{"compound": "bare Mo(110)", "system": "surface Mo atom (bonded to 10 Mo, and to O of the adsorbate; 0.1 Å above the adsorbate-free surface's top heavy atom; one of 2 alike) beside reacted MoOCl4 (split into ClMoO (on Mo) and 3 × Cl (on Mo)), coverage 0.89 per nm²", "method": "RPBE ΔSCF on r2SCAN+rVV10 geometries", "remark": "its lab check passed, but had no case like this; other products may be lower", "core-level Mo 3d5/2 binding energy (from the Fermi level, calibrated to one measured line) [eV]": 227.89, "core-level Mo 3d5/2 binding-energy shift (relative to the substrate's own line) [eV]": -0.01}
{"compound": "TiN(111) with a mixed O/OH termination (O:OH = 2:1) filling all sites of the next N layer", "system": "Mo atom (bonded to H and 5 Cl, and to Ti of the surface) of intact adsorbed MoCl5, coverage 1.08 × 10¹⁴ cm⁻²", "method": "r2SCAN ΔSCF on r2SCAN+rVV10 geometries", "remark": "its lab check passed, but had no case like this; an idealized termination; may be in another magnetic state; its calibration, in a metal, may not carry over; a bond of the surface opens; less sure for a transition metal in a compound", "core-level Mo 3d5/2 binding energy (from the Fermi level, calibrated to one measured line) [eV]": 228.22}
{"compound": "clean bixbyite Y2O3(111) surface", "system": "Mo atom (in ClMoO2; bonded to 2 O and Cl, and to 2 O of the surface) of reacted MoO2Cl2 (split into ClMoO2 (on O and Y) and Cl (on Y)), coverage 0.52 × 10¹⁴ cm⁻²", "method": "r2SCAN ΔSCF on r2SCAN+rVV10 geometries", "remark": "its lab check passed, but had no case like this; its calibration, in a metal, may not carry over; other products may be lower; less sure, as electrons probably drifted into a level that the hole pulls down; functionals disagree widely; less sure for a transition metal in a compound", "core-level Mo 3d5/2 binding energy (from the vacuum level of the adsorbate-free surface, calibrated to one measured line) [eV]": 236.73}
{"compound": "amorphous HfO2 with 6.7 F per nm²", "system": "Mo atom (in ClMoO2; bonded to 2 O and Cl, and to O of the surface) of reacted MoO2Cl2 (split into ClMoO2 (on Hf and O) and Cl (on Hf)), coverage 0.84 per nm²", "method": "HSE06 ΔSCF on r2SCAN+rVV10 geometries", "remark": "its lab check passed, but had no case like this; one small patch, and a learned potential made the glass; the surface is metastable, as it has a lower form; its calibration, in a metal, may not carry over; other products may be lower; less sure, as electrons probably drifted into a level that the hole pulls down; functionals disagree widely; less sure for a transition metal in a compound", "core-level Mo 3d5/2 binding energy (from the vacuum level of the adsorbate-free surface, calibrated to one measured line) [eV]": 239.32}
{"compound": "SiO2(101) (α-cristobalite, single SiOH: 4.9 nm⁻²)", "system": "Mo atom (in Cl2H2MoNO; bonded to O, N and 2 Cl, and to O of the surface) of the adsorbed product of the step O-MoOCl3* + NH3 → O-MoOCl2(NH2)* + HCl (earlier: MoOCl4 binds at O-H and loses Cl as HCl), coverage 0.61 × 10¹⁴ cm⁻²", "method": "HSE06 ΔSCF on r2SCAN+rVV10 geometries", "remark": "its lab check passed, but had no case like this; its calibration, in a metal, may not carry over; the product may have lower forms; less sure, as electrons probably drifted into a level that the hole pulls down; functionals disagree widely; less sure for a transition metal in a compound", "core-level Mo 3d5/2 binding energy (from the vacuum level of the adsorbate-free surface, calibrated to one measured line) [eV]": 239.56}
{"compound": "monoclinic ZrO2(001) hydroxylated to 7.5 bridged OH groups/nm²", "system": "Mo atom (in ClMoO2; bonded to 2 O and Cl, and to 3 O of the surface) of the adsorbed product of the step O-H* + MoO2Cl2 → O-MoO2Cl* + HCl, coverage 0.93 × 10¹⁴ cm⁻²", "method": "r2SCAN ΔSCF on r2SCAN+rVV10 geometries", "remark": "its lab check passed, but had no case like this; its calibration, in a metal, may not carry over; the product may have lower forms; less sure, as electrons probably drifted into a level that the hole pulls down; functionals disagree widely; less sure for a transition metal in a compound", "core-level Mo 3d5/2 binding energy (from the vacuum level of the adsorbate-free surface, calibrated to one measured line) [eV]": 237.45}
{"compound": "metal-insulator-metal stack (amorphous Al2O3, Mo(110) electrodes, O excess of 6.2 atoms/nm²)", "system": "Mo atom (bonded to 3 O at 2.13 to 2.23 Å and 6 Mo at 2.57 to 3.39 Å; in the electrode's outer plane) in a stack", "method": "LAK ΔSCF on r2SCAN geometries", "remark": "atoms' shifts narrowly missed their lab check; one small model of the interface; the stack has a lower, rebuilt form", "core-level Mo 3d5/2 binding energy (from the Fermi level, calibrated to one measured line) [eV]": 228.60, "core-level Mo 3d binding-energy shift (relative to the mean line inside the electrode) [eV]": 0.49}